Compound & Space group & System & Functional & sub-direct-gap refractive index at 165 nm calculated with the HSE06 hybrid functional & Δn at 165 nm (HSE06 bands, for hν < direct Eg) \\
\hline
perovskite KMgF3 & Pm-3m & wavelength: 165 & HSE06 with independent particles, at 165 nm & 1.48 & 0.000 \\